## Li2CaBr4 in C2/m, monoclinic
r2SCAN+rVV10 results
energy above hull: 21 meV/atom
cohesive energy: 3.58 eV/atom
density: 3.21 g/cm³

## BaSrCa2Ni in P4/mmm, tetragonal
r²SCAN results
plasma frequency: 2.49 eV
rms Fermi velocity: 3.74 ×10⁵ m/s
resistivity times mean free path: 33.1 ×10⁻¹⁶ Ω m²
lowest plasma frequency: 2.45 eV
highest plasma frequency: 2.56 eV
resistivity times mean free path along best axis: 31.1 ×10⁻¹⁶ Ω m²